Formula, Symmetry, Functional, Remark, Formation energy referenced to the P-6 phases of Sc3Pd2Ga4 and Sc3Pd2Al4 [meV/atom]
GaAl3Pd2Sc3, P-6, MS-PBEl, doubtful: it includes the strain energy of another functional's geometry, -43.28
Sc3Pd2Al2Ga2, Pm, DFT (PBEsol), doubtful: the cell and its end members may not have kept one structure, -23.89
Sc3Pd2AlGa3, P-6, r2SCAN meta-GGA, doubtful: the cell and its end members may not have kept one structure, 33.42